Calculated properties

At the HSE06 on r2SCAN geometries level, an H atom (neighbours Ga at 1.51 Å (which has 3 O); nearest O at 2.29 and 2.63 Å) at an O vacancy holding one H (charge +1; as H on metal; the missing O was bonded to 3 Ga; nearest metals Ga at 1.6 Å, Ga at 2.8 Å, Ga at 3.0 Å, Ga at 3.1 Å and Ga at 3.3 Å) in amorphous Ga₂O₃ (remark: such values missed their lab check, which had only other elements; a learned potential made the glass) shows a quadrupole coupling C_Q of ²H of 0.092 MHz and a field-gradient asymmetry η of 0.07.
According to HISS, an O vacancy with added H and F near the interface of SiO2 on Si0.75Ge0.25(001) strained to Si (0.3 Å from interface 1 on the Si₀.₇₅Ge₀.₂₅ side) (remark: one site in one model; not checked against measurements) has a binding energy (positive if bound) relative to a free H atom and a free F atom (charge 0 before and after) of 7.62 eV, a binding energy (positive if bound) relative to a free H atom and a free F atom (Fermi level at the VBM of Si0.75Ge0.25) of 7.62 eV, a binding energy (positive if bound) relative to a free H atom and a free F atom (Fermi level at mid-gap of Si0.75Ge0.25) of 7.62 eV and a binding energy (positive if bound) relative to a free H atom and a free F atom (Fermi level at the CBM of Si0.75Ge0.25) of 7.62 eV.